DFT-PBEsol gives PuCoC₂ [Amm2, #38] ((001) in-plane biaxial strain of +0.75%) a largest Pu–ligand distance in the first coordination shell of 2.957 Å and a strain component in the direction normal to (001) of -0.672 %.